DFT results

Reacted Si(nPr)(OMe)3 (split into C5H13O2Si (on Mo) and CH3O (on Mo)) on Mo(110) (clean surface) (coverage = 0.65/nm2) was studied in r²SCAN on r²SCAN+rVV10 geometries (remark: other products may be lower), where its work function of the adsorbate-covered surface equals 3.54 eV. Intact adsorbed NF3 on bare NiSi(010), in the setting Pnma, whose b is the shortest axis (coverage 0.89 per nm²) was studied in r²SCAN on r²SCAN+rVV10 geometries (remark: the thin slab distorts; the surface is metastable, as it has a lower form; at best metastable, as a reacted form is lower), where its work function of the adsorbate-covered surface equals 4.57 eV. Reacted SiCl4 (split into Cl2Si (on O and Ru) and 2 × Cl (on Ru)) on Ru(0001)-(2×2) with 0.25 ML of O in hcp sites (coverage = 0.99/nm2) was studied in r²SCAN on r²SCAN+rVV10 geometries (remark: other products may be lower), where its work function of the adsorbate-covered surface equals 5.45 eV. Within r²SCAN on r²SCAN+rVV10 geometries, intact adsorbed HfCp(NMe2)3 on Rh(111) (clean surface) (coverage = 1.01/nm2) is found to have a work function of the adsorbate-covered surface of 3.22 eV.